DFT results

According to GFN1-xTB (tight binding), P substituting for Se (site 5 of 7) in Nb2Mo2SSe7 (space group P3m1) (1 in 21) has a density of states within about 0.4 eV of the Fermi level of 0.662 states/eV per atom.